Simulation summary

Compound & Symmetry & Case & Functional & Remark & Result \\
\hline
IGZO & P2/m, #10 & W$_{In}$-Hf$_{In}$ pair, cations ordered, sites In with 6 O at a mean 2.19 Å and In with 6 O at a mean 2.19 Å, net moment 1 μB at charge +3 and 2 μB at charge +2, taken in its metastable configuration at charge +2 & DD-r²SCAN & the pair isn't bound at some charges; such values missed their lab check & structural relaxation energy of the q = +3 state from the atomic positions of the q = +2 state 1.05 eV; mean number of phonons emitted (Huang–Rhys factor) on relaxing in charge state +3 from the charge +2 geometry 22; energy of the effective phonon mode at charge +3, 1D configuration coordinate for the +3/+2 transition 42 meV; structural relaxation energy of the q = +2 state from the atomic positions of the q = +3 state 1.06 eV; mean number of phonons emitted (Huang–Rhys factor) on relaxing in charge state +2 from the charge +3 geometry 23; energy of the effective phonon mode at charge +2, 1D configuration coordinate for the +3/+2 transition 41 meV \\
zinc-blende gallium arsenide & - & Rh$_{i}$ center, charge -1, atom: Ga with 4 As at 2.45 to 2.56 Å and 1 Rh at 2.47 Å, 2.5 Å from the defect & PBEsol ΔSCF on r²SCAN geometries & such values missed their lab check, which had only other elements; one k-point can split like atoms by about 0.3 eV & Ga 2p core-level shift relative to the perfect crystal -0.57 eV \\
tetragonal perovskite barium titanate & - & Mo$_{Ba}$ center & DD-RSH-CAM & the perfect host is probably unstable at 0 K; less sure for a partly filled d or f shell & (0/+1) charge transition level above the VBM 3.75 eV; donor ionization energy (0/+1) 0.57 eV \\
monoclinic zirconia & - & As$_{O}$ center, 4e Wyckoff site with mixed coordination by zirconium (3) and oxygen (1), ⟨d⟩ = 2.21 Å over all neighbours & DD-RSH-CAM & an unsure finite-size correction; this method missed its lab check & (+5/+7) charge transition level above the VBM 1.99 eV; (+5/+7) charge transition level below the CBM 4.33 eV \\
alpha-alumina & - & F$_{O}$-C$_{O}$ pair, charge +1, spin 1, about C1 symmetry, nucleus: Al with 4 O at 1.80 to 1.91 Å, 1 F at 1.97 Å and 1 C at 2.09 Å, 2.09 Å from the atom with the most spin & hybrid DFT (HSE06) & the ground state is unsure & quadrupole coupling constant C$_{Q}$(²⁷Al) 9.95 MHz; quadrupole asymmetry parameter 0.34; atomic spin population (Voronoi partitioning) 0.075 electrons; atomic s spin population ρ$_{s}$ (PAW sphere) 0.010 electrons; p-orbital spin population in the atom's PAW sphere 0.025 electrons; integrated d spin density inside the atomic PAW sphere 0.017 electrons \\
bare Ir(111) surface & - & ordered monolayer of the alcohol C8H18O (R-OH → RO* + ½ H2, R = octyl), grafting density 3.93 molecules/nm², 1 per simulation cell & BEEF-vdW on rev-vdW-DF2 geometries & this kind of calculation missed its lab check; such changes were mostly too negative & change in work function after coating (Δφ) -1.06 eV \\
the transition state of the gas-phase ligand exchange MoH(O)2Cl + SiH4 → MoH2(O)2 + SiH3Cl & - & singlet path & ωB97X-D3(BJ) & - & breaking Mo–Cl bond length 2.42 Å; Mo-Cl Mayer bond order (breaking bond) 0.59; breaking Si–H bond length 1.72 Å; Si-H Mayer bond order (breaking bond) 0.39; length of the developing molybdenum–hydrogen bond 1.80 Å; forming-bond Mo-H Mayer BO 0.54 \\
diffusion of the interstitial N along the coincidence interface of tetragonal WSi2(110) with N-terminated TiN(111) & - & domain-matched at 4:9 surface unit cells, 0.2° twist, TiN carrying strains of 1.2% and 0.4% & DFT (r2SCAN) & this method missed its lab check; an idealized interface; some host atoms leave their sites in the lowest form & ΔE$_{m}$ ([-111]) 1.82 eV; E$_{m}$ (in-plane, ⊥ [-111]) 2.24 eV; lowest activation energy for migration along the boundary minus that in the bulk 0.93 eV; migration barrier in the easiest direction minus the bulk's, plus the segregation energy -2.84 eV \\
clean Ta(110) surface & - & band of the bend of CH bonded to two C and Ru (the 2nd highest in wavenumber of 6 such; one mode per cell) at the reacting site after the step RuCp2 → Ru(C5H5)* + C5H5*, 1.2 nm² per periodic cell & rev-vdW-DF2 & such values missed their lab check in r2SCAN+rVV10; the product may have lower forms & harmonic frequency 1239 cm^-1 \\
carbon on the oxygen site with added hydrogen near the interface of a-HfO$_{2}$ on a-InGa$_{3}$Zn$_{2}$O$_{8}$ & - & at a depth of 1.9 Å in amorphous InGa$_{3}$Zn$_{2}$O$_{8}$ from interface 1 & TASK & one site in one model; a metastable level in HSE06; the glass itself may hold the carrier; the passivant doesn't stay bonded at the defect; includes a wider rearrangement of the stack; a lower state of another sort isn't counted; its depth differs with its charge; the same calculation in HSE06 missed its lab check & thermodynamic charge-state transition energy (+4/+3) measured from the valence band top of amorphous InGa$_{3}$Zn$_{2}$O$_{8}$ 1.82 eV \\
inward diffusion of N at the Al-terminated γ-TiAl(110) surface & - & indices of the four-atom cell, the most weakly bound atom of an adsorbed layer of 4.4 N atoms/nm² (3 per cell), with the others left on the surface, from its most stable site up to 2.15 Å deep to that 2.15 to 5 Å deep & r²SCAN+rVV10 on rescaled rev-vdW-DF2 geometries & not checked against measurements; the slab may have a lower magnetic state; the shallow and deep sites lie at nearly one depth & E$_{a}$ (overall, without ZPE) 2.22 eV \\
the reaction MoF6* → MoF5* + F* on Si-terminated tetragonal MoSi2(112) precovered with 7.3 F per nm² & - & 1.24 nm² cell & harmonic transition-state theory on r²SCAN+rVV10//rev-vdW-DF2 & the same calculation in rev-vdW-DF2 missed its lab check on clean surfaces' barriers; the surface itself rearranges; the layer rearranges into a higher form than its reference, and a lower one may exist; may include a further rebuilding of the surface; the saddle is mainly another motion than the bond's breaking; may be too fast, as any rise to the separated fragments isn't counted & 200 °C forward rate constant, log10(k/s⁻¹) 10.6; 300 °C forward rate constant, log10(k/s⁻¹) 10.9; 400 °C forward rate constant, log10(k/s⁻¹) 11.2 \\